crystal  symmetry  case  functional  remark  result  observed
TaWC2  P4/mmm, #123  biaxial ε∥ = +1.5%, (001) plane  PBEsol  -  volume 10.9 Å3/atom  -
MoSSe  P-6m2, #187  biaxial ε∥ = -0.8%, (0001) plane  PBE+D3(BJ)  doubtful  static dielectric constant ε0 14.1  -
LaFeO2S  P4/mmm, #123  -  PET-OMat-S (machine-learned potential)  -  elastic stiffness coefficient c44 29.83 GPa; Poisson's ratio (Voigt–Reuss–Hill average) 0.306; speed of sound (longitudinal, polycrystalline) 5.864 km/s; polycrystalline shear wave velocity 3.101 km/s; ΘD (elastic) 415.6 K  -
PbCdTe2  P-6m2, #187  at p = 4.5 GPa  rev-vdW-DF2  -  volume 33.3 Å3/atom  -
Mg3H4O5  P-3m1  +2.4% uniaxial strain along [1-100]  PBE0  -  calculated minimum vertical band gap 6.393 eV  -
Fe4N  Pm-3m  +1% uniaxial strain along [001], other dimensions held  rSCAN  -  density of states N(E) averaged over approximately EF ± 0.2 eV 0.589 states/eV per atom; spin polarization P close to the Fermi level -70.32 %; largest single-site spin moment (m_max) 3.048 μB  unstrained Fe4N (γ', Pm-3m): ordered moment 2.01 μB (for Fe, Fe(II) face-centre site, neutron or hyperfine field)
InAlPAs  R3m  -1% biaxial strain in the (0001) plane  PBEsol  -  hole conductivity effective mass (directional harmonic mean) 0.157 m_0; energy relative to the unstrained structure 2.202 meV atom⁻¹; mean biaxial stress (tension positive) -1.472 GPa  -
Li2PdIn  F-43m, #216  -  LDA  -  density of states N(E) averaged over approximately EF ± 0.2 eV 0.371 states/eV per atom; average vF 8.787 10⁵ m/s  -
BaCa2PbO  P4/mmm, #123  -  PBE  -  volume 27.3 Å3/atom  -
AuAg2Sn  Amm2, #38  -  PBE  -  formation energy from the elements -0.05 eV atom⁻¹  -
SnSiO4  Cc, #9  -  PBE  -  formation energy from the elements -2.04 eV atom⁻¹  -
Fe3SbO7  R3m, #160  -  CHGNet 0.3.0 (machine-learned potential)  -  polycrystalline shear modulus in the Voigt-Reuss-Hill approximation 23.23 GPa; E_VRH 64.00 GPa; elastic stiffness coefficient c11 126.3 GPa; elastic stiffness coefficient c12 76.57 GPa; elastic stiffness coefficient c13 77.89 GPa; elastic stiffness coefficient c33 86.73 GPa  -
RuMoSi4  Cmme, #67  using the NbMoSi4 cell parameters  PBE  -  density of states N(E) averaged over approximately EF ± 0.4 eV 0.222 states/eV per atom  -
HfSi2O6  C222, #21  -  PBEsol  doubtful  lattice parameter b 9.831 angstrom; average Hf-site bond length (4 nearest neighbors) 1.928 angstrom  -
RbK2Cr8O17  Cm, #8  -  r2SCAN  -  calculated Eg sampled on the k-grid (possibly larger than the full-zone gap, set to 0 when less than 0.1 eV) 0.00 eV  -
NiCl2  -  two-dimensional (2D) nanosheet, in-plane εxx = εyy = +2.4%  PBEsol  -  ionization potential (IP) 6.49 eV  -